DFT results

crystal	space group	system	method	remark	result
amorphous Al2O3 on amorphous InGa3Zn2O8	-	O atom (bonded to 3 Al at 1.79 to 1.97 Å; 3.6 Å from the defect's centre; 2.5 Å into the amorphous Al2O3 from the interface) at an O vacancy with added 2 H (charge +2; 0.1 Å into the amorphous Al2O3 from the interface) in a stack	PBEsol ΔSCF on HSE06 geometries	atoms' shifts narrowly missed their lab check; one small model of the interface; includes a wider rearrangement of the stack	ΔE_B(O 1s) referenced to the average line position inside the a-Al2O3 layer without the defect 0.40 eV; O 1s binding energy shift due to initial-state effects, relative to the line averaged over the interior of the amorphous Al2O3 before the defect is introduced 0.64 eV; core-hole relaxation contribution to the O 1s chemical shift vs. the defect-free a-Al2O3 interior average -0.24 eV
surface obtained from clean α-Al2O3(1-102) by exchanging 0.8 O/nm² for 2 Cl apiece	-	1.22 nm² surface cell	HSE06//r2SCAN+rVV10	-	vacuum-referenced VBM of the slab's upper half -7.64 eV; lowest empty level of the top half of the slab, measured from vacuum -2.13 eV
amorphous multicomponent oxide with In, Ga and Zn cations in a mole ratio of 5:1:6	-	H that isn't a hydroxyl's at an O vacancy holding one H (charge 0; with one electron trapped on metals)	LAK on r2SCAN geometries	not checked against measurements; a learned potential made the glass; such forms are almost never the stable ones; most sites may ionize in a larger cell; some sites aren't minima in HSE06; some sites have a separate and much higher structure than the next lower charge's	A_iso(¹H) (avg. of 14 sites) 74 MHz; minimum isotropic ¹H hyperfine coupling constant over 14 sites 8.0 MHz; isotropic part of the ¹H hyperfine tensor (highest value among 14 sites) 297 MHz; standard deviation (1σ) of the ¹H isotropic hyperfine coupling constant over 14 sites 74 MHz; isotropic ¹H hfcc, average of the 3 sites where it's bound to 1 In and 1 Zn 60 MHz; a_iso(¹H), mean of 3 sites with 2 Zn bonded 58 MHz
a-ZrO2 on a-Al2O3	-	Al atom (bonded to 4 O at 1.72 to 1.77 Å; 2.0 Å from the defect's centre; 1.1 Å into the amorphous Al2O3 from the interface) at an O vacancy (charge +2; 0.5 Å into the amorphous Al2O3 from the interface) in a stack	HSE06	one small model of the interface; includes a wider rearrangement of the stack	ground-state intrinsic atomic orbital (IAO) charge on the aluminum atom 1.28 e
CdF2(111)	-	reaction Cd* + 2 F* + 2 SiH4(g) → Cd vacancy + CdH2(g) + 2 SiH3F(g) at a top Cd atom (originally bonded to 7 F), 1.50 nm² cell	HSE06-D3(BJ)//r2SCAN+rVV10	r2SCAN+rVV10 missed its lab check on which materials etch	ΔE_rxn per atom removed (overall reaction) 2.36 eV
Ru substituting for Sc at the coincidence interface of Al3Sc(111) with Ti(0001)	-	substituting for Sc 1.3 Å from the interface plane, one solute atom per 0.87 nm², matched at 1:4 surface cells, rotated by 0°, Ti strained by -1.6% and -1.6%	r²SCAN	not checked against measurements; an idealized interface, with no sites tried inside the Ti	segregation energy E_seg (zero: solute substituting in bulk Al3Sc, negative: bound) -1.51 eV
gaseous GeMe3(dmp)	-	name: (3-dimethylaminopropyl)trimethylgermane	r2SCAN-D4//ωB97X-D3(BJ)	not checked against measurements	VIE 7.87 eV; adiabatic ionisation energy to the rearranged cation 7.05 eV
4H-SiC	-	nitrogen at the carbon position complexed with a silicon antisite on the carbon site, 4H, q = +1, sites: C (4 Si at 1.89 Å) and C (4 Si at 1.88–1.90 Å)	r²SCAN	such values missed their lab check	C 1s binding-energy shift from the defect-free crystal in the initial-state approximation (average of 2 atoms 3.4 Å from the defect center) 0.53 eV; ΔE_B(C 1s) w.r.t. perfect bulk (initial-state approx., 1 atom, 3.8 Å from defect center) 0.60 eV; C 1s binding-energy shift from the defect-free crystal in the initial-state approximation (average of 2 atoms 4.0 Å from the defect center) 0.48 eV; C 1s binding-energy shift from the defect-free crystal in the initial-state approximation (average of 2 atoms 4.4 Å from the defect center) 0.46 eV
vitreous Zr2Al2O7	-	one Ar atom, static, min.-energy site, 1 cell, d(center–nearest atom) = 2.15 Å in pristine glass, min. contact d(Ar···O) = 2.60 Å	r2SCAN+rVV10	a learned potential made the glass	rigid-host harmonic ω_max of the guest 210 cm⁻¹; guest harm. vib. freq. (2nd highest, glass fixed) 180 cm⁻¹; 3rd highest harmonic frequency of the guest (host atoms fixed) 170 cm⁻¹
H diffusion along the [1-210] symmetric tilt boundary with a (20-21) boundary plane in hcp Ru	-	-	r²SCAN	this method missed its lab check	Q along [1-210] (formation + migration) 0.10 eV; Q along [10-1-4] (formation + migration) 0.87 eV; minimum activation energy over directions, referenced to bulk diffusion -0.42 eV; ΔQ + E_seg for the direction of lowest activation energy, with ΔQ = Q_gb − Q_bulk -0.67 eV
amorphous InGaZnO4 of low density (5.53 g/cm³)	-	Zn atom (bonded to 4 O; 3.23 Å from the defect) at an O vacancy with one H 2.7 Å away (charge -1; as H on metal; the missing O was bonded to 2 In and 1 Zn; the metals nearest to the vacant site are Zn at 1.7 Å, In at 1.7 Å, In at 2.3 Å, Zn at 3.2 Å and In at 3.3 Å)	HSE06 on r2SCAN geometries	such values missed their lab check; a learned potential made the glass; metals trap two of the electrons, and in HSE06 such forms are almost never as stable as charge +1	C_Q (e²qQ/h) of ⁶⁷Zn -15.1 MHz
NbSi2	P6222	free-standing (10-10) nanofilm (thickness 0.79 nm), 11 atomic planes, both surfaces truncated at the Si plane 0.66 Å above the next Si plane	RPBE on rescaled r2SCAN geometries	this method missed its lab check on elements' work functions	work function Φ 4.32 eV
lanthanum and phosphorus co-doped o-HfO2 (Pbcn), dopant contents 3.12% La and 3.12% P of cation sites	-	fully relaxed, single Hf30LaPO64 SQS	r2SCAN+rVV10	not checked against measurements	pseudocubic short-axis length 4.955 Å; middle pseudocubic lattice parameter 5.187 Å; max(a_pc, b_pc, c_pc) 5.671 Å
monoclinic As2Te3	-	lead at the arsenic position, 4i Wyckoff site, 3 Te neighbours, mean distance 2.67 Å	DD-RSH-CAM	a charge may not be stable; a further charge may be stable; this method missed its lab check	maximum stable charge state 1 e; lowest stable charge state -1 e
bare RuO2(110)	-	ordered monolayer of the carboxylic acid C7H6O2 (R-COOH → RCOO* + H*, R = phenyl, H* on a surface anion), 2.55 molecules per nm², 1 per cell	BEEF-vdW on rev-vdW-DF2 geometries	not checked against measurements; r2SCAN+rVV10's magnetism here may be an artefact	work function of the surface without the monolayer 5.78 eV
reaction Al(CH3CH(CH2)CH3)3* → Al(CH3CH(CH2)CH3)2* + CH3CH(CH2)CH3* on Al-terminated θ-CuAl2(001) precovered with 1.6 dmap per nm²	-	1.83 nm² cell, dmap: 1-dimethylamino-2-propoxide	RPBE//rev-vdW-DF2	the layer rearranges into a higher form than its reference, and a lower one may exist; an adsorbed state may be short-lived; it may split as it lands; the surface itself rearranges; the reactant is unbound in this method, so this means little	forward activation barrier from the adsorbed reactant 0.77 eV
acetic acid (CH3COOH) on pristine TiC(100)	-	molecularly adsorbed at 0.82 per nm²	r2SCAN+rVV10	this method missed its lab check	energy of adsorption, negative when adsorption is favorable -1.10 eV
hafnon (HfSiO4)	-	tin at the hafnium position, charge -1, spin 1/2, about D2d symmetry, nucleus: Hf with 8 O at 2.08 to 2.32 Å, 3.61 Å from the atom with the most spin, mean of 4 alike	HSE06	this charge is never the stable one; the isotropic part lacks core polarization	¹⁷⁷Hf principal hyperfine coupling constant (smallest in magnitude) -1.57 MHz; ¹⁷⁷Hf principal hyperfine coupling constant (middle by magnitude) -1.63 MHz; ¹⁷⁷Hf principal hyperfine coupling constant (largest in magnitude) -1.66 MHz
GaF3(01-12) surface at its five-coordinated site	-	reaction Ga(OH)2* + F* + H2O(g) → Ga(OH)3* + HF(g) at a top Ga atom (originally bonded to 5 F), 2.01 nm² surface cell	r2SCAN+rVV10	not checked against measurements	energy change on ligand uptake 0.09 eV
cassiterite (SnO2)	-	osmium at the tin position, charge +3, spin 1/2, about D2h symmetry, nucleus: O with 1 Os at 1.85 Å and 2 Sn at 2.26 to 2.27 Å, 1.85 Å from the atom with the most spin, mean of 2 alike	r2SCAN on HSE06 geometries	in a test radical the isotropic part was over 25% off the all-electron value	¹⁷O hyperfine coupling (A_xx + A_yy + A_zz)/3 1.30 MHz; ¹⁷O anisotropic HFCC A_aniso (A∥ = A_iso + 2A_aniso) 1.90 MHz
amorphous SiO2 on an amorphous InGaZnO4 substrate (structural model 2)	-	In atom (bonded to 5 O at 2.05 to 2.21 Å; 5.7 Å from the defect's centre; 3.4 Å into the amorphous InGaZnO4 from the interface) at an O vacancy with added H (charge +3; 0.6 Å into the amorphous InGaZnO4 from the interface) in a stack	r2SCAN ΔSCF on HSE06 geometries	atoms' shifts narrowly missed their lab check; one small model of the interface; includes a wider rearrangement of the stack; atoms move off their sites; the passivant doesn't stay bonded at the defect	ΔE_B(In 3d) referenced to the average line position inside the a-InGaZnO4 layer without the defect 0.75 eV
amorphous multicomponent oxide with In, Ga and Zn cations in a mole ratio of 1:2:1	-	O atom (bonded to 1 In, 2 Ga and 1 Zn; 2.70 Å from the defect) at an O vacancy (charge 0; the missing O was bonded to 1 In, 1 Ga and 1 Zn; nearest metals Ga at 1.7 Å, Zn at 1.7 Å, In at 2.9 Å, Ga at 3.1 Å and Ga at 3.2 Å)	HSE06 on r2SCAN geometries	such values missed their lab check; a learned potential made the glass; includes a lasting rearrangement of the glass	NQCC C_Q for ¹⁷O 2.60 MHz
Si–O bond cleavage in Si(OSiH3)F2-OSiH3 (a cluster model of SiO2) by H3PO4 in aqueous solution	-	no further explicit waters, etchant at 1 mol/L, associative path	LC-ωPBE-D3(BJ)/SMD//B3LYP-D4	this method missed its lab check	ΔG‡(25 °C, largest rise from reactants or any earlier minimum) 57.1 kJ/mol; log10 of the Eyring rate constant per bond (s⁻¹) at 25 °C and 1 M etchant 2.8
cubic Y2O3	Ia-3	aluminum at the yttrium position complexed with hydrogen in an interstitial position, charge 0, spin 1/2, on the Y site with 6 O at a mean 2.28 Å, about C1 symmetry, nucleus: O with 4 Y at 2.27 to 2.28 Å and 1 H at 2.59 Å, 2.59 Å from the atom with the most spin	HSE06	this charge is never the stable one	p-orbital spin population in the atom's PAW sphere 0.032 electrons